Computed values

When triclinic Fe2 Ir4 Y3 (P-1) is calculated with DFT (r2SCAN), the electronic density of states at the Fermi level N(EF) is 0.57 per eV per atom.
When monoclinic Sc1 Te5 (Cm) is calculated with r²SCAN+rVV10, the electronic density of states at the Fermi level N(EF) is 0.24 per eV per atom.
When Mg14SiBi (Amm2) is calculated with DFT (r2SCAN), the electronic density of states at the Fermi level N(EF) is 0.35 per eV per atom.
We ran DFT (r2SCAN) on hexagonal Hg3 Li1 (P63/mmc) and found that its electronic density of states at the Fermi level N(EF) is 0.27 per eV per atom.
When tetragonal Ga2 In1 Zr5 (I4/mcm) is calculated with DFT (r2SCAN), the electronic density of states at the Fermi level N(EF) is 0.66 per eV per atom.
When rhombohedral Cs8 Ga11 (R-3c) is calculated with DFT (r2SCAN), the electronic density of states at the Fermi level N(EF) is 0.020 per eV per atom.
When rhombohedral Ga4 Ni3 Sr3 (R3m) is calculated with DFT (r2SCAN), the electronic density of states at the Fermi level N(EF) is 0.25 per eV per atom.
We ran DFT (r2SCAN) on cubic Co1 Mn3 Si1 (P213) and found that its electronic density of states at the Fermi level N(EF) is 0.50 per eV per atom.
When trigonal Nb1 Ni1 P8 (P-31c) is calculated with DFT (r2SCAN), the electronic density of states at the Fermi level N(EF) is 0.25 per eV per atom.
When monoclinic Ag3 Br8 In1 (C2/m) is calculated with r²SCAN+rVV10, the electronic density of states at the Fermi level N(EF) is 0.58 per eV per atom.
We ran DFT (r2SCAN) on tetragonal Fe1 Pd4 Zn3 (P4/mmm) and found that its electronic density of states at the Fermi level N(EF) is 0.40 per eV per atom.
We ran r²SCAN+rVV10 on orthorhombic Ba4 Pt1 (Cmce) and found that its electronic density of states at the Fermi level N(EF) is 0.55 per eV per atom.